DFT results

| Crystal | Space group | Theory | Remark | Result |
|---|---|---|---|---|
| NbNi5 | P-62m | PET-OMat-S (machine-learned potential) | - | Voigt–Reuss–Hill shear modulus 66.25 GPa; Hill-averaged Young's modulus 179.5 GPa; stiffness matrix element C11 294.8 GPa; stiffness matrix element C12 187.7 GPa; stiffness matrix element C13 134.8 GPa; stiffness matrix element C33 347.7 GPa |
| BeCa3N2O | P4/mmm | MACE-MPA-0 (machine-learned potential) | - | Voigt–Reuss–Hill shear modulus 54.06 GPa; Hill-averaged Young's modulus 136.4 GPa; stiffness matrix element C11 184.3 GPa; stiffness matrix element C12 48.22 GPa; stiffness matrix element C13 43.81 GPa; stiffness matrix element C33 218.7 GPa |
| NiPtBr6 | R-3 | DFT (PBEsol) | not the ground state | Voigt–Reuss–Hill shear modulus 20.67 GPa; Hill-averaged Young's modulus 52.39 GPa; stiffness matrix element C11 55.87 GPa; stiffness matrix element C12 15.38 GPa; stiffness matrix element C13 33.89 GPa; stiffness matrix element C33 78.44 GPa |
| AlB5P5As | Pm | PET-OMat-S (machine-learned potential) | - | Voigt–Reuss–Hill shear modulus 96.48 GPa; Hill-averaged Young's modulus 230.2 GPa; ν_H 0.193; Vickers hardness (empirical model) 14.57 GPa; speed of sound (longitudinal, polycrystalline) 8.905 km s⁻¹; S-wave velocity of the polycrystalline material 5.491 km s⁻¹ |
| Na3Br2Cl | Cmcm | SevenNet-l3i5 (machine-learned potential) | - | Voigt–Reuss–Hill shear modulus 10.21 GPa; Hill-averaged Young's modulus 26.20 GPa; ν_H 0.283; speed of sound (longitudinal, polycrystalline) 3.482 km s⁻¹; S-wave velocity of the polycrystalline material 1.915 km s⁻¹; Debye temperature derived from elastic moduli 213.8 K |
| ZnCd2MgSe4 | R3m | MACE-MPA-0 (machine-learned potential) | - | Voigt–Reuss–Hill shear modulus 15.88 GPa; Hill-averaged Young's modulus 42.50 GPa; stiffness matrix element C11 69.77 GPa; stiffness matrix element C12 32.88 GPa; stiffness matrix element C13 28.08 GPa; stiffness matrix element C33 77.34 GPa |
| Cs3FrBr4 | Cmmm | PET-MAD-S 1.6 (machine-learned potential) | - | Voigt–Reuss–Hill shear modulus 4.62 GPa; Hill-averaged Young's modulus 11.97 GPa; ν_H 0.296; speed of sound (longitudinal, polycrystalline) 2.018 km s⁻¹; S-wave velocity of the polycrystalline material 1.087 km s⁻¹; Debye temperature derived from elastic moduli 98.08 K |
| Ga5PAs3Sb | R3m | GFN1-xTB (tight binding) | - | Voigt–Reuss–Hill shear modulus 23.28 GPa; Hill-averaged Young's modulus 61.59 GPa; stiffness matrix element C11 90.17 GPa; stiffness matrix element C12 49.29 GPa; stiffness matrix element C13 32.79 GPa; stiffness matrix element C33 111.1 GPa |
| CsAsSTe | R3m | DFT-LDA | - | Voigt–Reuss–Hill shear modulus 21.97 GPa; Hill-averaged Young's modulus 56.09 GPa; stiffness matrix element C11 69.12 GPa; stiffness matrix element C12 23.38 GPa; stiffness matrix element C13 27.54 GPa |
| In2GeS | I-42d | DFT (PBEsol) | - | Voigt–Reuss–Hill shear modulus 20.91 GPa; Hill-averaged Young's modulus 55.06 GPa; stiffness matrix element C11 64.90 GPa; stiffness matrix element C12 42.92 GPa; stiffness matrix element C13 40.71 GPa; stiffness matrix element C33 71.48 GPa |
| Mg2PN3 | Cmc21 | DFT (PBEsol) | - | Voigt–Reuss–Hill shear modulus 87.39 GPa; Hill-averaged Young's modulus 221.1 GPa; ν_H 0.265; speed of sound (longitudinal, polycrystalline) 9.369 km s⁻¹; S-wave velocity of the polycrystalline material 5.297 km s⁻¹; Debye temperature derived from elastic moduli 793.4 K |
| Ir2NbCd | P4/mmm | SevenNet-0 (machine-learned potential) | - | Voigt–Reuss–Hill shear modulus 33.26 GPa; Hill-averaged Young's modulus 94.24 GPa; stiffness matrix element C11 226.2 GPa; stiffness matrix element C12 142.5 GPa; stiffness matrix element C13 183.9 GPa; stiffness matrix element C33 259.4 GPa |
| Zn3CaS4 | Amm2 | SevenNet-0 (machine-learned potential) | doubtful: the cell is unstable against strain in DFT | Voigt–Reuss–Hill shear modulus 16.77 GPa; Hill-averaged Young's modulus 46.04 GPa; ν_H 0.373; speed of sound (longitudinal, polycrystalline) 4.989 km s⁻¹; S-wave velocity of the polycrystalline material 2.248 km s⁻¹; Debye temperature derived from elastic moduli 266.2 K |
| HfZr4S3Se7 | P3m1 | PET-OMat-S+D3(BJ) (machine-learned potential) | - | Voigt–Reuss–Hill shear modulus 27.84 GPa; Hill-averaged Young's modulus 68.22 GPa; stiffness matrix element C11 119.8 GPa; stiffness matrix element C12 28.46 GPa; stiffness matrix element C13 14.26 GPa; stiffness matrix element C33 52.55 GPa |
| PdNi2Pt6Co3 | P-1 | EAM (force field) | - | Voigt–Reuss–Hill shear modulus 65.58 GPa; Hill-averaged Young's modulus 180.1 GPa; highest Γ-point phonon frequency of the simulation cell 239.9 cm-1; ν_H 0.373; speed of sound (longitudinal, polycrystalline) 4.435 km s⁻¹; S-wave velocity of the polycrystalline material 1.994 km s⁻¹ |
| RuVO4 | Cmmm | HSE06 hybrid DFT | - | Voigt–Reuss–Hill shear modulus 119.1 GPa; Hill-averaged Young's modulus 312.9 GPa; ν_H 0.314; speed of sound (longitudinal, polycrystalline) 8.497 km s⁻¹; S-wave velocity of the polycrystalline material 4.424 km s⁻¹; Debye temperature derived from elastic moduli 688.1 K |
| Hg2CdSSe2 | Cmc21 | PET-OMat-S (machine-learned potential) | - | Voigt–Reuss–Hill shear modulus 14.96 GPa; Hill-averaged Young's modulus 40.40 GPa; ν_H 0.351; speed of sound (longitudinal, polycrystalline) 3.123 km s⁻¹; S-wave velocity of the polycrystalline material 1.498 km s⁻¹; Debye temperature derived from elastic moduli 162.8 K |
| AgPdZn2 | P4/mmm | PET-OMAD-S (machine-learned potential) | doubtful: it relaxed to a cell whose proportions differ from the given one's by over 8% | Voigt–Reuss–Hill shear modulus 33.89 GPa; Hill-averaged Young's modulus 93.67 GPa; stiffness matrix element C11 177.7 GPa; stiffness matrix element C12 92.88 GPa; stiffness matrix element C13 127.3 GPa; stiffness matrix element C33 141.4 GPa |
| PdFeRe | P3m1 | PET-OMat-S (machine-learned potential) | not the ground state | Voigt–Reuss–Hill shear modulus 108.0 GPa; Hill-averaged Young's modulus 271.7 GPa; stiffness matrix element C11 337.0 GPa; stiffness matrix element C12 95.24 GPa; stiffness matrix element C13 101.3 GPa; stiffness matrix element C33 418.1 GPa |
| Zn5Cd2MgSe8 | P3m1 | PET-OMat-S+D3(BJ) (machine-learned potential) | - | Voigt–Reuss–Hill shear modulus 20.42 GPa; Hill-averaged Young's modulus 54.68 GPa; stiffness matrix element C11 83.43 GPa; stiffness matrix element C12 44.27 GPa; stiffness matrix element C13 37.23 GPa; stiffness matrix element C33 104.8 GPa |
| In4PAs3 | P3m1 | PET-OMat-S (machine-learned potential) | - | Voigt–Reuss–Hill shear modulus 26.15 GPa; Hill-averaged Young's modulus 66.70 GPa; stiffness matrix element C11 86.17 GPa; stiffness matrix element C12 35.90 GPa; stiffness matrix element C13 25.01 GPa; stiffness matrix element C33 101.9 GPa |
| CuNa2CsO2 | I4/mmm | DFT (PBEsol) | - | Voigt–Reuss–Hill shear modulus 9.05 GPa; Hill-averaged Young's modulus 25.26 GPa; stiffness matrix element C11 64.63 GPa; stiffness matrix element C12 24.91 GPa; stiffness matrix element C13 32.61 GPa |
| Cu2CaBaP2 | P-3m1 | PET-OMat-S (machine-learned potential) | - | Voigt–Reuss–Hill shear modulus 44.16 GPa; Hill-averaged Young's modulus 107.9 GPa; stiffness matrix element C11 144.7 GPa; stiffness matrix element C12 28.40 GPa; stiffness matrix element C13 36.89 GPa; stiffness matrix element C33 95.16 GPa |
| SrC2N2Se2 | C2/c | DFT (PBEsol) | - | Voigt–Reuss–Hill shear modulus 13.38 GPa; Hill-averaged Young's modulus 34.15 GPa; ν_H 0.276; speed of sound (longitudinal, polycrystalline) 3.508 km s⁻¹; S-wave velocity of the polycrystalline material 1.951 km s⁻¹ |